- short-circuited RhAl(001)/Zn$_{0.67}$Mg$_{0.33}$O(0001)/RhAl(001) capacitor with a wurtzite film and Al-terminated electrodes, 8 cation planes thick, ordered alloy with zigzag chains of the rarer cation, CsCl-type RhAl strained to fit the film, single domain, planes counted from the interface that the polarization points away from: r2SCAN+rVV10 (remark: not checked against measurements; the electrode is strained by up to 5.8%; an interface reacted) mean cation Bader charge in cation plane 7 1.29 e, mean cation Bader charge in cation plane 8 0.86 e
- short-circuited Cr(110)/HfO$_{2}$(001)/Cr(110) capacitor with a polar Pca2_1 film, 8 cation layers thick, bcc Cr electrodes strained to the film, abrupt single-domain model, P relative to cubic fluorite, layers numbered from the interface P points away from: r2SCAN+rVV10 (remark: not checked against measurements; the electrode is strained by up to 5.4%) mean cation Bader charge in cation plane 7 2.65 e, mean cation Bader charge in cation plane 8 2.23 e
- shorted wurtzite-Al$_{0.67}$Sc$_{0.33}$N (0001) capacitor with Mo(110) as the lower and W(110) as the upper electrode, 8 cation planes thick, ordered alloy with zigzag chains of the rarer cation, bcc Mo and bcc W strained to fit the film, abrupt single-domain model, polarized away from the top interface, planes counted from the interface that the polarization points away from: r2SCAN+rVV10 (remark: not checked against measurements) mean cation Bader charge in cation plane 7 2.22 e, mean cation Bader charge in cation plane 8 2.03 e
- wurtzite Al$_{0.86}$B$_{0.14}$N(0001) sandwiched between short-circuited Mo-terminated MoN(0001) electrodes, 8 cation planes thick, ordered alloy with zigzag chains of the rarer cation, NiAs-type MoN strained to fit the film, single domain, planes counted from the interface that the polarization points away from: r2SCAN+rVV10 (remark: not checked against measurements; the electrode is strained by up to 6.4%; an interface reacted) mean cation Bader charge in cation plane 7 2.36 e, mean cation Bader charge in cation plane 8 1.95 e
- wurtzite ZnO(0001) sandwiched between short-circuited W-terminated WN(0001) electrodes, 8 cation planes thick, NiAs-type WN strained to fit the film, single domain, planes counted from the interface that the polarization points away from: r2SCAN+rVV10 (remark: not checked against measurements; an interface reacted) mean cation Bader charge in cation plane 7 1.25 e, mean cation Bader charge in cation plane 8 0.63 e
- a shorted capacitor of wurtzite GaN (0001) between VO2-ended SrVO3(001) electrodes, 8 cation planes thick, cubic perovskite SrVO3 strained to fit the film, abrupt single-domain model, planes counted from the interface that the polarization points away from: r2SCAN+rVV10 (remark: not checked against measurements; an electrode reconstructed) mean cation Bader charge in cation plane 7 1.62 e, mean cation Bader charge in cation plane 8 1.55 e
- short-circuited RuO$_{2}$(101)/AlN(0001)/RuO$_{2}$(101) capacitor with a wurtzite film and O-terminated electrodes, 8 cation planes thick, rutile RuO2 strained to fit the film, single domain, polarized from bottom to top, with one N moved from the film's outermost layer into the electrode at the top interface, one per 50 Å², neutral cell, planes counted from the interface that the polarization points away from: r2SCAN+rVV10 (remark: not checked against measurements; an electrode reconstructed) mean cation Bader charge in cation plane 7 2.27 e, mean cation Bader charge in cation plane 8 2.22 e
- short-circuited VN(111)/Al$_{0.86}$Sc$_{0.14}$N(0001)/VN(111) capacitor with a wurtzite film and N-terminated electrodes, 8 cation layers thick, ordered alloy with zigzag minority-cation chains, rocksalt VN strained to match the film, abrupt interfaces, single domain, layers numbered from the interface the polarization points away from: r2SCAN+rVV10 (remark: not checked against measurements; an electrode reconstructed) mean cation Bader charge in cation plane 7 2.33 e, mean cation Bader charge in cation plane 8 2.34 e
- short-circuited W(110)/Hf$_{0.5}$Zr$_{0.5}$O$_{2}$(001)/W(110) capacitor with a polar Pca2_1 film, 8 cation planes thick, ordered alloy, bcc W strained to fit the film, abrupt single-domain model, polarization counted from cubic fluorite, polarized from bottom to top, with one added H atom in the top electrode, one per 79 Å², neutral cell, planes counted from the interface that the polarization points away from: r2SCAN+rVV10 (remark: not checked against measurements) mean cation Bader charge in cation plane 7 2.66 e, mean cation Bader charge in cation plane 8 2.29 e
- (001)-oriented tetragonal P4mm PbTiO$_{3}$ sandwiched between SrO-terminated SrRuO$_{3}$(001) (bottom) and Pt(001) (top), with the electrodes shorted, 17 cation planes thick, ending in TiO2, cubic perovskite SrRuO3 and fcc Pt strained to fit the film, abrupt single-domain model, polarized away from the top interface, reached by spontaneous reversal from the opposite polarity, planes counted from the interface that the polarization points away from: r2SCAN+rVV10 (remark: not checked against measurements) mean cation Bader charge in cation plane 7 2.30 e, mean cation Bader charge in cation plane 8 1.43 e, mean cation Bader charge in cation plane 9 2.30 e, mean cation Bader charge in cation plane 10 1.43 e, mean cation Bader charge in cation plane 11 2.30 e, mean cation Bader charge in cation plane 12 1.43 e
- short-circuited NiAl/PbZr$_{0.5}$Ti$_{0.5}$O$_{3}$/NiAl (001) heterostructure with Ni-terminated NiAl and with PbZr$_{0.5}$Ti$_{0.5}$O$_{3}$ in the tetragonal P4mm phase, 17 cation planes thick, ending in (Zr,Ti)O2, ordered alloy, CsCl-type NiAl strained to fit the film, abrupt single-domain model, planes counted from the interface that the polarization points away from: r2SCAN+rVV10 (remark: not checked against measurements) mean cation Bader charge in cation plane 7 2.46 e, mean cation Bader charge in cation plane 8 1.40 e, mean cation Bader charge in cation plane 9 2.46 e, mean cation Bader charge in cation plane 10 1.40 e, mean cation Bader charge in cation plane 11 2.46 e, mean cation Bader charge in cation plane 12 1.40 e
- (001)-oriented tetragonal PbZr$_{0.5}$Ti$_{0.5}$O$_{3}$ film (P4mm) sandwiched between shorted oxygen-terminated IrO$_{2}$(101) electrodes, 11 cation planes thick, ending in PbO, ordered alloy, rutile IrO2 strained to fit the film, single domain, planes counted from the interface that the polarization points away from: r2SCAN+rVV10 (remark: not checked against measurements; the electrode is strained by up to 5.9%; an interface reacted) mean cation Bader charge in cation plane 7 1.40 e, mean cation Bader charge in cation plane 8 2.46 e, mean cation Bader charge in cation plane 9 1.40 e, mean cation Bader charge in cation plane 10 2.45 e, mean cation Bader charge in cation plane 11 1.28 e